Formula	Symmetry	System	Functional	Remark	Result
YVSe4	P3m1	-	LDA	doubtful	density of states N(E) averaged over approximately E_F ± 0.2 eV 0.919 states/eV per atom
NiAs-type NiBi	#194	-	r²SCAN+rVV10	-	density of states N(E) averaged over approximately E_F ± 0.2 eV 0.612 states/eV per atom; ⟨v_F⟩ 6.412 10⁵ m/s
TaCo2	Fd-3m	-	LDA	-	density of states N(E) averaged over approximately E_F ± 0.2 eV 1.486 states/eV per atom; spin polarization ratio near the Fermi energy -3.15 %; max. atomic spin moment m_s 0.084 μB
Sc2YN3	I4/mmm	-	AM05	-	density of states N(E) averaged over approximately E_F ± 0.2 eV 0.027 states/eV per atom
Ni₇Pd	#225	-	AM05	-	density of states N(E) averaged over approximately E_F ± 0.2 eV 1.656 states/eV per atom; spin polarization ratio near the Fermi energy -79.90 %; max. atomic spin moment m_s 0.708 μB
Pt3Se4Te2	-	sheet	LDA	-	density of states N(E) averaged over approximately E_F ± 0.2 eV 0.271 states/eV per atom
PtNi3Ge2Si2	P4mm	-	rVV10	-	density of states N(E) averaged over approximately E_F ± 0.2 eV 0.329 states/eV per atom
BaSi₂	#191	at 1.5 GPa	RPBE	-	density of states N(E) averaged over approximately E_F ± 0.2 eV 0.639 states/eV per atom
Ti₄TaC₂N₃	#160	-	TPSS	-	density of states N(E) averaged over approximately E_F ± 0.2 eV 0.378 states/eV per atom
SbO₂	#136	-	PBEsol	-	density of states N(E) averaged over approximately E_F ± 0.2 eV 0.313 states/eV per atom
HfTiCo₃GeSi₃	#6	+6.75% shear strain between [010] and [001]	WC	-	density of states N(E) averaged over approximately E_F ± 0.2 eV 0.667 states/eV per atom
CrMoN₂	#164	at 2 GPa	PBE	doubtful	density of states N(E) averaged over approximately E_F ± 0.2 eV 0.675 states/eV per atom; ⟨v_F⟩ 4.401 10⁵ m/s
CdGePSb	#160	-	r²SCAN	-	density of states N(E) averaged over approximately E_F ± 0.2 eV 0.466 states/eV per atom; ⟨v_F⟩ 3.883 10⁵ m/s
TaNbCN	#123	+2.4% biaxial strain in the (001) plane	r²SCAN	-	density of states N(E) averaged over approximately E_F ± 0.2 eV 0.404 states/eV per atom; ⟨v_F⟩ 8.822 10⁵ m/s; strain energy 29.07 meV/atom; average of the two in-plane principal stresses (tension taken as positive) 16.88 GPa
Si₂CGe	#160	-	PBEsol	-	density of states N(E) averaged over approximately E_F ± 0.2 eV 0.139 states/eV per atom
Ag₃Sn	#187	at 2.5 GPa	PBE	-	density of states N(E) averaged over approximately E_F ± 0.2 eV 0.260 states/eV per atom; ⟨v_F⟩ 12.41 10⁵ m/s
HfNbCr₂Mo₄	#123	on the lattice of HfNbW2Mo4	PBEsol	doubtful: the average over energy may be far from the value at the Fermi level itself, and can even change the other way	density of states N(E) averaged over approximately E_F ± 0.2 eV 0.739 states/eV per atom
InCuO	#67	-	PBEsol	doubtful	density of states N(E) averaged over approximately E_F ± 0.2 eV 0.110 states/eV per atom
Fe2Co3Ni3	P4mm	-2.25% uniaxial strain along [110], other dimensions held	PBEsol	-	density of states N(E) averaged over approximately E_F ± 0.2 eV 0.812 states/eV per atom; spin polarization ratio near the Fermi energy -51.59 %; max. atomic spin moment m_s 2.634 μB; tension-positive uniaxial stress -9.899 GPa
LuDyFe₄	#216	+2.4% biaxial strain in the (001) plane	PBEsol	-	density of states N(E) averaged over approximately E_F ± 0.2 eV 2.086 states/eV per atom; spin polarization ratio near the Fermi energy 55.19 %; max. atomic spin moment m_s 5.015 μB; strain energy 8.364 meV/atom; average of the two in-plane principal stresses (tension taken as positive) 3.713 GPa
ordered Zr₀.₅Ti₀.₅Si₀.₅Ge₀.₅	#6	-	PBE	-	density of states N(E) averaged over approximately E_F ± 0.2 eV 0.537 states/eV per atom
TiPt3	Pm-3m	on the lattice of TiCo3	optB88-vdW	doubtful	density of states N(E) averaged over approximately E_F ± 0.2 eV 0.422 states/eV per atom
TaPtS₄	#10	-	r²SCAN+rVV10	-	density of states N(E) averaged over approximately E_F ± 0.2 eV 0.529 states/eV per atom
TiCoCu₂	#47	+0.75% uniaxial strain along [100]	WC	-	density of states N(E) averaged over approximately E_F ± 0.2 eV 0.644 states/eV per atom; ⟨v_F⟩ 3.067 10⁵ m/s; spin polarization ratio near the Fermi energy -20.94 %; max. atomic spin moment m_s 0.577 μB